Simulation summary

r2SCAN+rVV10 predicts that cubic TlKGe2Te3 (P213, cubic) has a mass density of 5.58 g/cm3, a signed distance to the hull of all other phases (positive above) of 100 meV atom⁻¹ and a cohesive energy of 3.02 eV/atom. r2SCAN gives monoclinic Y2Ba2S5 (P21/m, monoclinic) a volume per atom of 28 A^3/atom. r2SCAN gives hexagonal NbTiN2 (P63/mmc, hexagonal) a volume per atom of 10 A^3/atom. r2SCAN+rVV10 gives Mo5NiP2 (C2) a volume per atom of 14 A^3/atom. r2SCAN+rVV10 gives triclinic MoSnHfTe6 (P-1, triclinic) a mass density of 7.20 g/cm3, a signed distance to the hull of all other phases (positive above) of 64 meV atom⁻¹, a cohesive energy of 3.90 eV/atom and a DOS(EF) of 0.33 per eV per atom. r2SCAN gives orthorhombic MnHfB4 (Pbam, orthorhombic) a formation enthalpy of -0.7 eV/atom. r2SCAN+rVV10 gives tetragonal Ni2La2Se5 (P42/m, tetragonal) a volume per atom of 24 A^3/atom. r2SCAN predicts that a (111)-oriented orthorhombic NiCrSm2Si4 surface (Pmmn, orthorhombic) has a surface energy γ of 1.5 J/m². HSE06 gives monoclinic NiCu3O6 (C2/m, monoclinic) a computed band-gap energy of 1.4 eV. HSE06 predicts that trigonal TcTi5La4O18 (P-3, trigonal) has a net magnetization of 0.0 μB/atom. r2SCAN+rVV10 predicts that monoclinic NiV3Sb5 (C2/m, monoclinic) has a largest site-resolved magnetic moment of 1.87 Bohr magnetons, a saturation magnetisation μ_0M_s of 0.00 T and a Fermi-level spin polarization magnitude of 0.00 %. r2SCAN predicts that tetragonal Ba2LuO5 (P4/mmm, tetragonal) has a mass density of 5.84 g/cm3, a signed distance to the hull of all other phases (positive above) of 310 meV atom⁻¹, a cohesive energy of 5.25 eV/atom and a DOS(EF) of 0.20 per eV per atom. r2SCAN gives monoclinic MoMgBaO5 (P21/c, monoclinic) a net magnetization of 0.0 μB/atom. r2SCAN+rVV10 predicts that monoclinic Ta2O7C (P21/c, monoclinic) has a volume per atom of 11 A^3/atom. r2SCAN+rVV10 predicts that trigonal Sc2SbTe3 (P3m1, trigonal) has a formation enthalpy of -1.1 eV/atom. r2SCAN gives La3NiAlSe7 (P63) a net magnetization of 0.0 μB/atom.